Simulation summary

Crystal; Space group; Theory; Remark; Total magnetic moment per atom [μB per atom]
HfK2F6; P-62m, No. 189; r2SCAN; -; 0.00
Li7Ge2O6F3; R-3, No. 148; r2SCANh; -; 0.00
MnO; R-3m; r2SCAN+U; -; 0.00
CsPF6; R-3, No. 148; r2SCAN+rVV10; -; 0.00
MnBr2; Pnnm, No. 58; r2SCAN+U; -; 0.00
Co2O3; Fddd, No. 70; r2SCAN+U; -; 0.00
Cs2HgSnTe4; I-42m; r2SCAN+rVV10; -; 0.00
Tl2MnGeSe4; I-42m; r2SCAN+rVV10; -; 0.00
Mn3Ca2Sr2O9; Imm2, No. 44; PBE+U; -; 0.00
NbI3Br; C2/m, No. 12; r2SCAN+rVV10; -; 0.00
MnLaSr8; P-3m1, No. 164; r2SCAN; -; 0.07
Ga2Co7Nb4Ge2; Fmm2, No. 42; r2SCAN; -; 0.47
RbVO2; I-42d; r2SCAN+U; -; 0.50
Ti2ON; I41/amd, No. 141; r2SCAN; -; 0.00
Ti2MnCo2Ga; R-3m; r2SCAN; the magnetic order is undecided; 0.39
Rh4Ca3Si4; I-43m, No. 217; r2SCAN; -; 0.00